Calculated properties

- rhombohedral AcBr6In2Rb (space group R3), Mg_In center (site 1 of 2), sublattice concentration 1/6: PBEsol ΔE_sub -0.1 eV